Calculations on rhombohedral GeTe with AK13 yield a theoretical bandgap energy of 0.89 eV. As measured, it has an optical gap of 0.5 eV.
With DFT-r2SCAN, we obtain for ordered Ga₀.₂Al₀.₈As₀.₆Sb₀.₄ (R3m, rhombohedral) a cell volume per atom of 25.3 Å³/atom.
Calculations on AlTl₂H₅ (P4/mmm, tetragonal) with WC yield an effective mass of electrons of 0.24 m_e.
With DFT-r2SCAN, we obtain for AlV₂C (R3m, rhombohedral) an electronic density of states near the Fermi level (within about 0.2 eV) of 0.528 states/eV per atom, a ⟨vF⟩ of 3.327 10⁵ m/s, an intraband plasma frequency ωp (isotropic average) of 4.188 eV, an in-plane Drude plasma frequency of 4.882 eV, a ħω_p,c of 2.224 eV and a directionally averaged resistivity–mean free path product of 10.98 10⁻¹⁶ Ω m².
Calculations on L12 ScIr3 (Pm-3m) with mBEEF yield an electronic density of states near the Fermi level (within about 0.2 eV) of 0.991 states/eV per atom and a ⟨vF⟩ of 4.098 10⁵ m/s.
With DFT (LDA), we obtain for NbNi2Al (P4/mmm) (on the lattice of NbPd2Al) an electronic density of states near the Fermi level (within about 0.2 eV) of 0.825 states/eV per atom and a ⟨vF⟩ of 3.693 10⁵ m/s.
With SevenNet-l3i5 (machine-learned potential), we obtain for HfIn₂MgO₆ (R3, rhombohedral) (uniaxially strained by -4.5% along [112̄0]) a cell volume per atom of 12.3 Å³/atom.
Calculations on rhombohedral BaTiO3 (R3m) with DD-r2SCANH yield a theoretical bandgap energy of 4.13 eV. As measured, BaTiO3 (P4mm) has a band gap of 3.15 eV.
With PET-OMat-S+D3(BJ) (machine-learned potential), we obtain for delafossite AlAgO₂ (R3̄m, rhombohedral) (under biaxial strain of -0.5% in the (0001) plane) a ΔE vs. the undeformed cell of 0.635 meV atom⁻¹ and an average in-plane normal stress (+ tensile, − compressive) of -1.869 GPa.
With r2SCAN+D4, we obtain for ordered Rb₂Se₀.₅Te₀.₅ (R3̄m, rhombohedral) (remark: doubtful) a reciprocal of the direction-averaged inverse hole effective mass of 2.654 m_e.
Calculations on GaCuSTe (I2₁2₁2₁, orthorhombic) with PET-OMAD-S (machine-learned potential) yield an isotropic shear modulus μ (Hill approximation) of 27.69 GPa, a VRH Young's modulus of 72.68 GPa, a ν (Hill average) of 0.312, a polycrystalline longitudinal elastic wave velocity vl of 4.314 km s⁻¹, an isotropic aggregate VS of 2.254 km s⁻¹ and an elastic Debye temperature θD of 266.7 K.
Calculations on SnZn₂S₄ (I4̄, tetragonal) (cell parameters taken from Zn₂SnSe₄) with DFT (LDA) yield a wavenumber of the lowest-lying optical phonon at the Brillouin zone centre (negative if imaginary) of 92.63 1/cm.
Calculations on ordered LiScS₀.₅Te₁.₅ (C2, monoclinic) with DFT-r2SCAN (remark: without LO-TO splitting) yield a highest Γ-point phonon frequency of 327 1/cm.
Calculations on Mo4V2C3 (P31m) with SCAN yield an electronic density of states near the Fermi level (within about 0.2 eV) of 0.470 states/eV per atom.
Calculations on Pd₃PtSr₂ (R3̄m, rhombohedral) (under biaxial strain of -0.8% in the (101̄0) plane) with DFT-r2SCAN yield an electronic density of states near the Fermi level (within about 0.2 eV) of 0.448 states/eV per atom, a ΔE vs. the undeformed cell of 1.328 meV atom⁻¹ and an average in-plane normal stress (+ tensile, − compressive) of -1.338 GPa.
With DD-r2SCANH, we obtain for Cu₃KSe₂ (P3̄m1, trigonal) (cell parameters taken from RbCu₃Se₂) a theoretical bandgap energy of 2.70 eV.
Calculations on Rh2Ru (Immm) with r2SCAN-L yield an electronic density of states near the Fermi level (within about 0.2 eV) of 0.985 states/eV per atom and a ⟨vF⟩ of 4.730 10⁵ m/s.
With HSE06+D3, we obtain for GaClBrI (P21/m) a cell volume per atom of 40.3 Å³/atom.
With DFT (LDA), we obtain for ordered Mg₀.₈Zn₀.₂S (R3m, rhombohedral) a reciprocal of the direction-averaged inverse hole effective mass of 0.585 m_e.
Calculations on Ru₄Nb₅Hf₃ (I4/mmm, tetragonal) (+2% strain along [001], no Poisson relaxation) with DFT-PBEsol yield a wavenumber of the lowest-lying optical phonon at the Brillouin zone centre (negative if imaginary) of 76.51 1/cm.
With SOGGA, we obtain for CdBa₃O₄ (Cmmm, orthorhombic) a wavenumber of the lowest-lying optical phonon at the Brillouin zone centre (negative if imaginary) of -120.6 1/cm, a mean clamped-ion dielectric constant of 4.880 and an orientationally averaged refractive index in the long-wavelength limit of 2.209.
Calculations on palmierite-type V₂Sr₃O₈ (under biaxial strain of +3% in the (101̄0) plane) with DFT-r2SCAN yield a lattice strain perpendicular to the (101̄0) planes of -2.783 %.
Calculations on CuYOTe (P4/nmm, tetragonal) with DFT-HSE06 yield an effective mass of electrons of 0.96 m_e.
Calculations on MgZn2Te3 (Imm2) with DFT-HSE06 yield a theoretical bandgap energy of 2.46 eV.